First-principles data

| crystal | space group | system | functional | remark | result |
|---|---|---|---|---|---|
| rhombohedral gallium aluminum arsenide Ga5AlAs6 | R3 | neutral antisite arsenic on the gallium sublattice (site 3 of 3), 48-atom supercell | PBE+D3(BJ) | doubtful | net spin magnetization integrated over the cell 0.001 Bohr magnetons |
| indium arsenide (InAs) | - | neutral native arsenic interstitial, 32-atom supercell | DFT-r2SCAN | - | net spin magnetization integrated over the cell 0.926 Bohr magnetons; highest spin magnetic moment among all atomic sites 0.152 Bohr magnetons |
| monoclinic scandium gallium aluminum oxide Sc2GaAlO6 | Cm | nitrogen at the oxygen position (next to 1 Al, 1 Ga and 2 Sc), 1/24 substitution | DFT-PBEsol | - | net spin magnetization integrated over the cell 1 Bohr magnetons; highest spin magnetic moment among all atomic sites 0.453 Bohr magnetons |
| α-cristobalite silica | - | neutral interstitial hydrogen atom, 24-atom supercell | DFT-PBEsol | - | net spin magnetization integrated over the cell 1 Bohr magnetons; highest spin magnetic moment among all atomic sites 0.756 Bohr magnetons |
| rock-salt strontium sulfide | - | nitrogen at the sulfur position, 1/16 substitution | vdW-DF-C09 | - | net spin magnetization integrated over the cell 1 Bohr magnetons; highest spin magnetic moment among all atomic sites 0.743 Bohr magnetons |
| trigonal magnesium zinc selenide MgZnSe2 | P3m1 | gallium at the magnesium position, 11.1% Ga substitution | DFT-r2SCAN | doubtful: the moment doesn't fit the electron count, so bands are partly filled on this k-mesh | net spin magnetization integrated over the cell 0.750 Bohr magnetons; highest spin magnetic moment among all atomic sites 0.168 Bohr magnetons |
| rhombohedral gallium aluminum oxide GaAl3O6 | R3 | lead at the gallium position, 1/4 substitution | DFT (LDA) | - | net spin magnetization integrated over the cell 1 Bohr magnetons; highest spin magnetic moment among all atomic sites 0.496 Bohr magnetons |
| tetragonal HZO (HfZrO4) | I41/a | neutral hafnium-site vacancy, 24-atom supercell | DFT-PBEsol | - | net spin magnetization integrated over the cell 4 Bohr magnetons |
| orthorhombic Cd8 S7 Se1 | Cmmm | arsenic at the sulfur position (site 2 of 3), 1/14 substitution | DFT-r2SCAN | doubtful: the moment doesn't fit the electron count, so bands are partly filled on this k-mesh | net spin magnetization integrated over the cell 0.555 Bohr magnetons; highest spin magnetic moment among all atomic sites 0.139 Bohr magnetons |
| CdCl2-type NiCl2 | R-3m | Se substituting for Cl, under -2% of biaxial strain in the (0001) plane, 12.5% Se | optB88-vdW | - | net spin magnetization integrated over the cell 7 Bohr magnetons; highest spin magnetic moment among all atomic sites 1.410 Bohr magnetons |
| MoSi2-type FeAl2 | I4/mmm | tin at the aluminum position, 1/18 substitution | DFT-PBEsol | - | net spin magnetization integrated over the cell 1 Bohr magnetons; highest spin magnetic moment among all atomic sites 0.185 Bohr magnetons |
| trigonal scandium aluminum nitride ScAlN2 | P3m1 | zirconium at the scandium position, 1/9 substitution | DFT-PBE | doubtful | net spin magnetization integrated over the cell 0.481 Bohr magnetons; highest spin magnetic moment among all atomic sites 0.068 Bohr magnetons |
| HfSnSSe3 | P3m1 | Sb substituting for Se (site 1 of 3), 1 in 12 | DFT (LDA) | doubtful: the moment doesn't fit the electron count, so bands are partly filled on this k-mesh | net spin magnetization integrated over the cell 0.666 Bohr magnetons; highest spin magnetic moment among all atomic sites 0.105 Bohr magnetons |
| wurtzite magnesium telluride | - | antimony at the tellurium position, 1/18 substitution | DFT-PBE | - | net spin magnetization integrated over the cell 1 Bohr magnetons; highest spin magnetic moment among all atomic sites 0.483 Bohr magnetons |
| monoclinic Ge1 O8 Si3 | C2 | aluminum at the silicon position (site 1 of 2), 1/12 substitution | DFT-PBE | - | net spin magnetization integrated over the cell 1 Bohr magnetons; highest spin magnetic moment among all atomic sites 0.187 Bohr magnetons |
| monoclinic In3 P1 Sb2 | Cm | neutral phosphorus-site vacancy, 30-atom supercell | DFT-HSE06 | - | net spin magnetization integrated over the cell 1 Bohr magnetons; highest spin magnetic moment among all atomic sites 0.073 Bohr magnetons |
| orthorhombic Al1 As1 Ga1 Sb1 | Pmm2 | titanium at the aluminum position, 25% Ti-doped, -3% (001) epitaxial strain ({001} in tetragonal indexing) | DFT-PBE | - | net spin magnetization integrated over the cell 0.938 Bohr magnetons; highest spin magnetic moment among all atomic sites 0.616 Bohr magnetons |
| M'-yttrium tantalate | P2/c | nitrogen at the oxygen position (4-fold site), 6.25% N substitution | DFT-PBEsol | - | net spin magnetization integrated over the cell 0.999 Bohr magnetons; highest spin magnetic moment among all atomic sites 0.420 Bohr magnetons |
| hexagonal Ga1 In1 S1 Se1 | P-6m2 | phosphorus at the sulfur position, 1/8 substitution | PBE+D3(BJ) | doubtful: the moment doesn't fit the electron count, so bands are partly filled on this k-mesh | net spin magnetization integrated over the cell 0.556 Bohr magnetons; highest spin magnetic moment among all atomic sites 0.065 Bohr magnetons |
| tetragonal lithium aluminate (LiAlO2) | P41212 | cobalt at the aluminum position, 1/8 substitution | DFT-r2SCAN | - | net spin magnetization integrated over the cell 4 Bohr magnetons; highest spin magnetic moment among all atomic sites 2.802 Bohr magnetons |
| trigonal gallium aluminum arsenide Ga3AlAs4 | P3m1 | neutral arsenic-site vacancy (site 1 of 4), 32-atom supercell | DFT-PBE | doubtful: the moment doesn't fit the electron count, so bands are partly filled on this k-mesh | net spin magnetization integrated over the cell 0.667 Bohr magnetons; highest spin magnetic moment among all atomic sites 0.038 Bohr magnetons |
| Co3Sn2S2 | R-3m | Sb substituting for Sn (8-fold site), 25% Sb | DFT-PBE | - | net spin magnetization integrated over the cell 2.983 Bohr magnetons; highest spin magnetic moment among all atomic sites 0.586 Bohr magnetons |
| tetragonal silver indium gallium telluride Ag2InGaTe4 | I-4 | tin at the gallium position, 1/5 substitution | r2SCAN+D3(BJ) | doubtful: the moment doesn't fit the electron count, so bands are partly filled on this k-mesh | net spin magnetization integrated over the cell 0.750 Bohr magnetons; highest spin magnetic moment among all atomic sites 0.094 Bohr magnetons |
| cubic boron phosphide | - | neutral boron-site vacancy, 54-atom supercell | rSCAN | doubtful | net spin magnetization integrated over the cell 0.163 Bohr magnetons; highest spin magnetic moment among all atomic sites 0.016 Bohr magnetons |
| half-Heusler ScPtSb | - | neutral antisite scandium on the antimony sublattice, 24-atom supercell | DFT-r2SCAN | - | net spin magnetization integrated over the cell 2 Bohr magnetons; highest spin magnetic moment among all atomic sites 0.263 Bohr magnetons |
| orthorhombic cadmium zinc oxide CdZnO2 | Pmm2 | neutral cadmium-site vacancy, biaxial ε_∥ = +1%, (100) plane in the ordered lattice's basis, cell size 32 atoms | DFT-PBE | - | net spin magnetization integrated over the cell 1.91 Bohr magnetons; highest spin magnetic moment among all atomic sites 0.259 Bohr magnetons |
| Sb2SeTe2 | R3m | neutral Te-on-Sb antisite (next to 6 Te), 35-atom cell | PBE+D3(BJ) | doubtful | net spin magnetization integrated over the cell 0.177 Bohr magnetons; highest spin magnetic moment among all atomic sites 0.026 Bohr magnetons |
| orthorhombic disilicon dinitride oxide (Si2N2O) | Cmc21 | sulfur at the nitrogen position, 1/12 substitution | WC | - | net spin magnetization integrated over the cell 1 Bohr magnetons; highest spin magnetic moment among all atomic sites 0.247 Bohr magnetons |
| cubic cesium rubidium palladium chloride CsRbPdCl6 | F-43m | neutral chlorine-site vacancy, 36-atom supercell | DFT-PBEsol | doubtful | net spin magnetization integrated over the cell 1 Bohr magnetons |
| trigonal magnesium manganese telluride MgMnTe2 | P3m1 | neutral tellurium-site vacancy (site 6 of 6), 36-atom supercell | DFT-PBE | - | net spin magnetization integrated over the cell 45 Bohr magnetons; highest spin magnetic moment among all atomic sites 4.307 Bohr magnetons |
| rhombohedral indium gallium aluminum phosphide InGaAl2P4 | R3m | neutral antisite gallium on the phosphorus sublattice (next to 3 Al and 1 Ga), 32-atom supercell | DFT-PBEsol | doubtful | net spin magnetization integrated over the cell 0.148 Bohr magnetons; highest spin magnetic moment among all atomic sites 0.023 Bohr magnetons |
| rhombohedral lanthanum chromite | - | neutral chromium-site vacancy, 30-atom supercell | DFT-PBE | doubtful: the moment doesn't fit the electron count, so bands are partly filled on this k-mesh | net spin magnetization integrated over the cell 0.933 Bohr magnetons; highest spin magnetic moment among all atomic sites 2.413 Bohr magnetons |